We ran r²SCAN+rVV10 on the reaction Si-O + HF → Si-F + H-O of one molecule with one Si-O bond in low-density a-SiO2 (one 1.61 Å bond taken as typical, in a 146° Si–O–Si linkage with 4 O on the attacked Si and 2 Si on the leaving-group O, once the product has formed) (remark: the glass is a bond-switching model; the attacked bond doesn't fully break) and found that its Bader charge of the attacked Si is 3.28 e, its Bader charge of the leaving O is -1.48 e, its Bader charge of the molecule's F is -0.85 e and its Bader charge of the transferred H is 0.68 e. When the reaction Si-C + NH3 → Si-NH2 + H-C of one molecule with one Si-C bond in organosilicate glass (SiCOH) with 25% of its bridges as Si-CH2-Si (Si32C16O48H32 model) (initial state with the molecule next to the bond, one site chosen for a low-lying TS, bond length 1.86 Å, attacked Si neighbors: 2 O + 2 C, leaving C neighbors: 2 H + 2 Si, angles to the bond: 105°, 106°, 126°) is calculated with r²SCAN+rVV10 (remark: the glass is a bond-switching model), the Bader charge of the attacked Si is 3.04 e, the Bader charge of the leaving C is -1.48 e, the Bader charge of the molecule's N is -1.18 e and the Bader charge of the transferred H is 0.39 e. We ran r²SCAN+rVV10 on the reaction Si-O + CH3OH → Si-OCH3 + H-O of one molecule with one Si-O bond in amorphous carbon-doped silicon oxide (SiCOH) with a methyl/Si molar ratio of two thirds (represented by Si27C18O45H54) (prior to gas exposure, at one typical 1.62 Å bond between the Si to be attacked (bound to 4 O) and the leaving O (bound to 2 Si, bond angle 145°)) (remark: the glass is a bond-switching model) and found that its Bader charge of the attacked Si is 3.27 e and its Bader charge of the leaving O is -1.64 e. When the reaction Si-H + H2O → Si-OH + H2 of one molecule with one Si-H bond in hydrogenated amorphous silicon carbide (SiC:H) with 42% H (modelled as Si40C44H60) (at one 1.48 Å bond picked as typical, with the attacked Si bonded to H at 1.48, C at 1.87, C at 1.89 and C at 1.90 Å, and the leaving H to 1 Si, before the molecule comes) is calculated with r²SCAN+rVV10 (remark: the glass is a bond-switching model), the Bader charge of the attacked Si is 2.72 e and the Bader charge of the leaving H is -0.67 e. When the reaction Si-N + H2O → Si-OH + H-N of one molecule with one Si-N bond in hydrogenated amorphous silicon carbonitride (SiCN:H) with 21% H (modelled as Si46N32C26H28) (at one 1.79 Å bond picked for a low transition state and for a low product, with the attacked Si bonded to 1 H and 3 N, and the leaving N to 3 Si at angles of 89° and 120° to the bond, in the product) is calculated with r²SCAN+rVV10 (remark: the glass is a bond-switching model), the Bader charge of the attacked Si is 3.04 e, the Bader charge of the leaving N is -2.00 e, the Bader charge of the molecule's O is -1.47 e and the Bader charge of the transferred H is 0.44 e. When the reaction Si-N + H2O → Si-OH + H-N of one molecule with one Si-N bond in hydrogenated amorphous silicon nitride (a-SiN:H, 20 at.% H, Si44N62H26 supercell) (for one 1.76 Å Si–N linkage taken as typical, its attacked Si starting with 4 bonds to N and its outgoing N with 3 to Si at 120° and 122° to the linkage, once the molecule has reacted) is calculated with r²SCAN+rVV10 (remark: the glass is a bond-switching model; other bonds change too; the attacked bond doesn't fully break), the Bader charge of the attacked Si is 3.09 e, the Bader charge of the leaving N is -1.98 e, the Bader charge of the molecule's O is -1.53 e and the Bader charge of the transferred H is 0.43 e. We ran r²SCAN+rVV10 on the reaction Si-N + NH3 → Si-NH2 + H-N of one molecule with one Si-N bond in a-Si3N4 (at one 1.65 Å bond picked for a low transition state and for a low product, with the attacked Si bonded to 4 N, and the leaving N to 3 Si at angles of 118° and 132° to the bond, at the transition state) (remark: a learned potential made the glass; the attacked bond doesn't fully break) and found that its Bader charge of the attacked Si is 3.10 e, its Bader charge of the leaving N is -2.20 e, its Bader charge of the molecule's N is -1.58 e and its Bader charge of the transferred H is 0.48 e. We ran r²SCAN+rVV10 on the reaction Si-C + NH3 → Si-NH2 + H-C of one molecule with one Si-C bond in Si36N22C28H54 model of a-SiCN:H at 39 at% H (reactant complex at a single typical site: bond length 1.9 Å, Si under attack with 1 N and 3 C neighbors, departing C with 1 H and 3 Si neighbors at 104°, 110° and 121° to the bond) (remark: the glass is a bond-switching model) and found that its Bader charge of the attacked Si is 2.83 e, its Bader charge of the leaving C is -2.04 e, its Bader charge of the molecule's N is -1.33 e and its Bader charge of the transferred H is 0.42 e.